First-principles data

| formula | symmetry | case | theory | c-axis lattice thermal conductivity at 300 K from the Boltzmann transport equation with r2SCAN [W/m-K] |
|---|---|---|---|---|
| ordered Mg0.25Hg0.75As4 | P1 | temperature: 300 | r2SCAN meta-GGA | 0.56 |
| Pt4AsS7 | P2/m | temperature: 300 | r2SCAN meta-GGA | 7.55 |
| LiMgAlO3 | Imm2 | temperature: 300 | r2SCAN meta-GGA | 16.63 |
| ordered Cd0.5Zn0.5Te0.5S0.5 | Pmm2 | temperature: 300 | r2SCAN meta-GGA | 5.61 |
| palladium phosphide sulfide (PdPS) | Pbcn | temperature: 300 | r2SCAN+rVV10 | 35.38 |
| Cs4RbSiBiAs2 | P21/m | temperature: 300 | r2SCAN meta-GGA | 0.21 |
| Sr6GeN2Se | Pmn21 | temperature: 300 | r2SCAN meta-GGA | 1.37 |
| sulvanite-type copper tantalum telluride | - | temperature: 300 | r2SCAN+rVV10 | 5.04 |